First-principles data

| Compound | Space group | Functional | Density of states within about 0.2 eV of the Fermi energy [states/eV per atom] |
|---|---|---|---|
| BrILa2O | No. 12 | r2SCAN+D3(BJ) | 0.884 |